According to transition-state theory on r2SCAN+rVV10, the reaction [CH3O3S]* + Hf(NMe2)4 → NMe2* + [CH3O3S]Hf(NMe2)3* (Hf(NMe2)4 = tetrakis(dimethylamido)hafnium) at a full inhibitor layer of methanesulfonic acid (bound by MeSO3H → CH3SO3* + ½ H2; 5.7 per nm²), less one molecule per cell, on clean (0001) facet of Ru (1.57 nm² periodic slab, gas held at 10 Pa) (remark: not checked against measurements; with estimated vibrations) has a log10(ν / s⁻¹) of the reaction out of the adsorbed state at 250 °C of 13.1 and a lg(k/s⁻¹) for the reaction starting from the adsorbed state, 250 °C of -9.1.
According to transition-state theory on r2SCAN+rVV10, the reaction Hf(NMe2)4 → Hf(NMe2)3* + NMe2* (Hf(NMe2)4 = tetrakis(dimethylamido)hafnium) at a full inhibitor layer of acetic acid (bound by AcOH → C2H3O2* + ½ H2; 7.4 per nm²) on bare W(110) (1.48 nm² cell, gas at 10 Pa) (remark: not checked against measurements; from a constrained structure, not a true saddle; the inhibitors move aside, over an unknown barrier; with estimated vibrations) has a log10(ν / s⁻¹) of the reaction out of the adsorbed state at 250 °C of 8.2 and a lg(k/s⁻¹) for the reaction starting from the adsorbed state, 250 °C of -51.3.
According to transition-state theory on r2SCAN+rVV10, the reaction [C2H3O2]* + RuCpEt(CO)2 → [C2H3O2]Ru(C5H5)Et(CO)* + CO (RuCpEt(CO)2 = dicarbonyl(cyclopentadienyl)(ethyl)ruthenium) at a full inhibitor layer of acetic acid (bound by AcOH + NH2* → C2H3O2* + NH3; 4.3 per nm²), less one molecule per cell, on NH2/NH-terminated amorphous Si3N4 (4.3 NH2/nm², 4.3 NH/nm²) (1.16 nm² periodic slab, gas held at 10 Pa) (remark: not checked against measurements; an unconfirmed saddle; its edge-sharing tetrahedra may be unusually reactive; one patch of a glass that a learned potential made; the slab has a lower form; with estimated vibrations) has a log10(ν / s⁻¹) of the reaction out of the adsorbed state at 250 °C of 11.1 and a lg(k/s⁻¹) for the reaction starting from the adsorbed state, 250 °C of -13.5.
At the transition-state theory on r2SCAN+rVV10 level, the reaction [C2H3O2]* + WCl5 → Cl* + [C2H3O2]WCl4 at a full inhibitor layer of acetic acid (bound by AcOH + OH* → C2H3O2* + H2O; 3.4 per nm²), less one molecule per cell, on amorphous SiO2 with 4.1 OH per nm² (1.45 nm² cell, gas at 10 Pa) (remark: not checked against measurements; an unconfirmed saddle; one patch of a glass that a learned potential made; the slab has a lower form; with estimated vibrations) shows a log10(ν / s⁻¹) of the reaction out of the adsorbed state at 400 °C of 13.2 and a lg(k/s⁻¹) for the reaction starting from the adsorbed state, 400 °C of -0.2.
At the transition-state theory on r2SCAN+rVV10 level, the reaction HfCp2Cl2 → Hf(C5H5)Cl2* + C5H5* (HfCp2Cl2 = dichlorobis(cyclopentadienyl)hafnium) on clean (111) facet of Pt (1.07 nm² periodic slab, gas held at 10 Pa) (remark: this method missed its lab check on sticking probabilities; a lower, reacted state exists; its electronic state is in doubt; the saddle covers only part of the step; the saddle may be that of another motion; with estimated vibrations) shows a log10(ν / s⁻¹) of the reaction out of the adsorbed state at 250 °C of 12.5 and a lg(k/s⁻¹) for the reaction starting from the adsorbed state, 250 °C of 8.2.
According to transition-state theory on r2SCAN+rVV10, the reaction Mo(NMe2)4 → Mo(NMe2)3* + NMe2* (opening one of the surface's Si-Si bonds; Mo(NMe2)4 = tetrakis(dimethylamido)molybdenum) on Si(100)-(2×1) with H-Si-Si-H surface dimers (one H per dimer atom) (1.18 nm² periodic slab, gas held at 10 Pa) (remark: this method missed its lab check on sticking probabilities; a higher saddle may lie on the way; a structure isn't fully relaxed; an electron probably moves on adsorption; an unconfirmed saddle; with estimated vibrations) has a log10(ν / s⁻¹) of the reaction out of the adsorbed state at 250 °C of 13.3 and a lg(k/s⁻¹) for the reaction starting from the adsorbed state, 250 °C of 3.1.
At the transition-state theory on r2SCAN+rVV10 level, the reaction MoO2Br2 → MoOBr2* + O* on clean (110) facet of Mo (1.12 nm² periodic slab, gas held at 10 Pa) (remark: this method missed its lab check on sticking probabilities; a higher saddle may lie on the way; a structure isn't fully relaxed; an unconfirmed saddle; the adsorbed molecule has a nearly broken bond; with estimated vibrations) shows a log10(ν / s⁻¹) of the reaction out of the adsorbed state at 250 °C of 12.9 and a lg(k/s⁻¹) for the reaction starting from the adsorbed state, 250 °C of 11.6.
At the transition-state theory on r2SCAN+rVV10 level, the reaction Hf(NEtMe)4 → HfC12H32N4(H)* (in which the surface's O-H bond parts, with what it took from the surface in brackets; Hf(NEtMe)4 = tetrakis(ethylmethylamido)hafnium) at a full inhibitor layer of trimethoxy(propyl)silane (bound by Si(nPr)(OMe)3 + H* → SiC5H13O2* + CH4O; 2.5 per nm²), less one molecule per cell, on amorphous HfO2 with 6.7 OH per nm² (1.19 nm² cell, gas at 10 Pa) (remark: not checked against measurements; crowded by its periodic images; one patch of a glass that a learned potential made; with estimated vibrations) shows a log10(ν / s⁻¹) of the reaction out of the adsorbed state at 250 °C of 11.1 and a lg(k/s⁻¹) for the reaction starting from the adsorbed state, 250 °C of 8.4.
According to transition-state theory on r2SCAN+rVV10, the reaction O-H* + Hf(NMe2)4 → O-Hf(NMe2)3* + HNMe2 (Hf(NMe2)4 = tetrakis(dimethylamido)hafnium) at a full inhibitor layer of butylphosphonic acid (bound by BuPO3H2 + OH* → PC4H10O3* + H2O; 3.4 per nm²) on amorphous TiO2 with 4.1 OH per nm² (1.46 nm² cell, gas at 10 Pa) (remark: not checked against measurements; from a constrained structure, not a true saddle; one patch of a glass that a learned potential made; with estimated vibrations) has a log10(ν / s⁻¹) of the reaction out of the adsorbed state at 250 °C of 9.2 and a lg(k/s⁻¹) for the reaction starting from the adsorbed state, 250 °C of -49.0.
At the transition-state theory on r2SCAN+rVV10 level, the reaction Ru(tmm)(CO)3 → Ru(tmm)(CO)2* + CO (Ru(tmm)(CO)3 = tricarbonyl(trimethylenemethane)ruthenium) at a full inhibitor layer of trimethoxy(propyl)silane (bound by Si(nPr)(OMe)3 + H* → SiC5H13O2* + CH4O; 2.3 per nm²) on hydroxylated m-ZrO2(-111) slab carrying 4.5 bridging OH per nm² (1.33 nm² periodic slab, gas held at 10 Pa) (remark: not checked against measurements; from a constrained structure, not a true saddle; with estimated vibrations) shows a log10(ν / s⁻¹) of the reaction out of the adsorbed state at 250 °C of 12.9 and a lg(k/s⁻¹) for the reaction starting from the adsorbed state, 250 °C of -40.1.
According to transition-state theory on r2SCAN+rVV10, the reaction Ru(tmm)(CO)3 → Ru(tmm)(CO)2* + CO (Ru(tmm)(CO)3 = tricarbonyl(trimethylenemethane)ruthenium) at a full inhibitor layer of acetylacetone (enol) (bound by Hacac + OH* → C5H7O2* + H2O; 3.6 per nm²), less one molecule per cell, on a-Al2O3 (7.2 OH/nm²) (1.11 nm² periodic slab, gas held at 10 Pa) (remark: not checked against measurements; an unconfirmed saddle; one patch of a glass that a learned potential made; the slab has a lower form; with estimated vibrations) has a log10(ν / s⁻¹) of the reaction out of the adsorbed state at 250 °C of 13.4 and a lg(k/s⁻¹) for the reaction starting from the adsorbed state, 250 °C of -7.1.
According to transition-state theory on r2SCAN+rVV10, the reaction MoO2Cl2 → MoO2Cl* + Cl* on native oxide of tungsten, modeled as amorphous WO3 with 4.1 OH per nm² (1.46 nm² periodic slab, gas held at 10 Pa) (remark: this method missed its lab check on sticking probabilities; one patch of a glass that a learned potential made; the saddle may be that of another motion; with estimated vibrations) has a log10(ν / s⁻¹) of the reaction out of the adsorbed state at 250 °C of 12.1 and a lg(k/s⁻¹) for the reaction starting from the adsorbed state, 250 °C of 9.6.